compound, space group, theory, Ba 5p PDOS per atom integrated over occupied states, barycentre of the filled part of the Ba 5p band referenced to the Fermi energy [eV], Pd 4d PDOS per atom integrated over occupied states, barycentre of the filled part of the Pd 4d band referenced to the Fermi energy [eV], Ga 4s PDOS per atom integrated over occupied states, barycentre of the filled part of the Ga 4s band referenced to the Fermi energy [eV]
BaPd6Ga4, "P-6m2, #187", DFT-r2SCAN, 5.9, -13.30, 9.3, -3.26, 1.3, -6.58